First-principles data

Within r2SCAN+rVV10, a free-standing (01-11) film of 6 cation layers cut from hexagonal (P-3m1) La2O3 (indices based on a 3.9 × 3.9 × 6.1 Å unit cell, 2×1 supercell, coverage of 3 H2O per 55 Å² on each side) (remark: not checked against measurements) is found to have an energy relative to the bulk hexagonal (P-3m1) phase and free H2O at 0 K of -92.6 meV per cation.